We ran PBE0@PBE on a sheet of In₂SeS [R3m, rhombohedral] (layer count 3) (remark: doubtful) and found that its electron affinity is 4.53 eV.

When neutral Va_C (next to 3 Cr and 3 Mo) in NbMoCr₂Al₂C₂ [P3m1, trigonal] (32-site supercell) is calculated with LDA (remark: doubtful: the average over energy may be far from the value at the Fermi level itself, and can even change the other way), the density of states within about 0.4 eV of the Fermi level is 0.612 states/eV per atom.

We ran r²SCAN on a neutral Pt-on-Al antisite (10-fold site) in PtCuAl4 [R-3m] (24-atom cell, from the pure elements) (remark: doubtful: a label or description may not fit the structure that was computed) and found that its formation energy is -0.08 eV.

When a neutral N vacancy in LiH2N [C2] (32-atom cell, from the pure elements) is calculated with r²SCAN, the formation energy is 3.37 eV.